First-principles data

According to r²SCAN ΔSCF on r²SCAN+rVV10 geometries, an N atom (in C6H18N3Ti; bonded to 2 C and Ti, and to Al of the surface; one of 2 alike) of the adsorbed product of the step Ti(NMe2)4 → Ti(NMe2)3* + NMe2* on pristine AlN (101̄0) facet (adsorbed at an areal density of 1.08/nm²) (remark: its lab check passed, but had no case like this; the product may have lower forms) has a N 1s core-level binding energy (CLBE, from the surface's pre-adsorption vacuum level, aligned to one measured peak) of 403.48 eV, a N 1s binding energy shift relative to the substrate peak of 2.37 eV, a N 1s initial-state shift vs. the substrate line of 2.08 eV and a relaxation contribution to the N 1s chemical shift with respect to the substrate peak of 0.29 eV.
At the PBEsol ΔSCF on r²SCAN+rVV10 geometries level, an N atom (in a molecule with no bond to the surface; bonded to H, C and Si; one of 2 alike) of intact adsorbed SiH2(NHtBu)2 on β-Si₃N₄(0001) termination carrying 6.0 NH₂ + 6.0 NH per nm² (adsorbed at an areal density of 0.67/nm²) (remark: its lab check passed, but had no case like this) shows a N 1s core-level binding energy (CLBE, from the surface's pre-adsorption vacuum level, aligned to one measured peak) of 402.26 eV and a N 1s binding energy shift relative to the substrate peak of 1.71 eV.
At the HSE06 ΔSCF on r²SCAN+rVV10 geometries level, an N atom (in NH2; bonded to 2 H, and to 2 Zn of the surface) of the adsorbed product of the step OH* + NH3 → NH2* + H2O on hydroxylated wurtzite ZnO(0001), with 5.6 bridging OH per nm² (coverage 0.92 per nm²) (remark: the slab has an unscreened polarization field; the slab's own field lowers the top's lines by roughly 0.2 eV against the substrate's; the product may have lower forms) shows a N 1s core-level binding energy (CLBE, from the surface's pre-adsorption vacuum level, aligned to one measured peak) of 401.28 eV.
At the r²SCAN ΔSCF on r²SCAN+rVV10 geometries level, an N atom (in C4H12NSi; bonded to 2 C and Si, and to Hf of the surface) of the adsorbed product of the step O-H* + SiH2(NEt2)2 → O-SiH2(NEt2)* + HNEt2 on hydroxylated monoclinic HfO2(-111), with 2.3 terminal OH and 2.3 bridging OH per nm² (coverage 0.76 per nm²) (remark: its lab check passed, but had no case like this; the product may have lower forms) shows a N 1s core-level binding energy (CLBE, from the surface's pre-adsorption vacuum level, aligned to one measured peak) of 403.75 eV.
According to r²SCAN ΔSCF on r²SCAN+rVV10 geometries, an N atom (bonded to 2 C and Zr) of intact adsorbed ZrCp(NMe2)3 on hydroxylated (1̄11) surface of monoclinic ZrO₂ with 4.5 bridging OH groups per nm² (adsorbed at an areal density of 0.75/nm²) (remark: its lab check passed, but had no case like this; partly dissociated, with a bond stretched by over 18%; a bond of the surface opens) has a N 1s core-level binding energy (CLBE, from the surface's pre-adsorption vacuum level, aligned to one measured peak) of 401.90 eV.
At the r²SCAN ΔSCF on r²SCAN+rVV10 geometries level, an N atom (in NH2; bonded to 2 H, and to 2 W of the surface) of the adsorbed product of the step NH3 → NH2* + H* (NH3 dissociates at a bond to H) on O-covered W(110) (0.50 ML, threefold sites, 2×1) (adsorbed at an areal density of 0.88/nm²) (remark: its lab check passed, but had no case like this; the product may have lower forms) shows a N 1s core-level binding energy relative to E_F (calibrated against one experimental peak) of 398.16 eV.
At the RPBE ΔSCF on r²SCAN+rVV10 geometries level, an N atom (in C2H6N; bonded to 2 C, and to Ti of the surface) of the adsorbed product of the step Sn(NMe2)4 → Sn(NMe2)3* + NMe2* on pristine TiN (100) facet (adsorbed at an areal density of 0.86/nm²) (remark: its lab check passed, but had no case like this; the product may have lower forms; the hole is probably overscreened in this small cell) shows a N 1s core-level binding energy relative to E_F (calibrated against one experimental peak) of 397.90 eV and a N 1s binding energy shift relative to the substrate peak of 0.69 eV.
According to r²SCAN ΔSCF on r²SCAN+rVV10 geometries, an N atom (in a molecule with no bond to the surface; bonded to 2 H and C; accepting an H bond from O, donating 2 H bonds to O) of intact adsorbed (3-aminopropyl)triethoxysilane on silylated SiO₂ (α-cristobalite, (101) face) with 2.4 –OSi(CH₃)₃ and 2.4 residual OH per nm² (adsorbed at an areal density of 0.61/nm²) (remark: its lab check passed, but had no case like this; one of several forms of this termination) has a N 1s core-level binding energy (CLBE, from the surface's pre-adsorption vacuum level, aligned to one measured peak) of 403.92 eV.